Computed values

With r²SCAN, we obtain for orthorhombic La1 Na1 O6 Zr2 (#44) (remark: without LO-TO splitting) a highest phonon wavenumber at q = 0 (without LO–TO splitting) of 789 cm⁻¹.